Calculated properties

fragmentation of gaseous Sn(CF3) into Sn⁻ and CF3 upon electron attachment by PBE0-D3(BJ)//ωB97X-D3(BJ) (remark: not checked against measurements) => 0 K thermochemical threshold energy 0.94 eV
the gas-phase dissociative electron attachment e⁻ + GaF3(C2H4) → GaF2(C2H4) + F⁻ by CCSD(T)//ωB97X-D3(BJ) (remark: not checked against measurements) => 0 K thermochemical threshold energy 2.04 eV
gas-phase ion-pair process e⁻ + Zr(NCO)4 → Zr(NCO)3⁺ + NCO⁻ + e⁻ by ωB97M-V//ωB97X-D3(BJ) (remark: not checked against measurements) => 0 K thermochemical threshold energy 8.89 eV
the gas-phase dissociative electron attachment e⁻ + SiH3(iPr) → SiH2(iPr) + H⁻ by CCSD(T)//ωB97X-D3(BJ) (remark: not checked against measurements) => 0 K thermochemical threshold energy 3.21 eV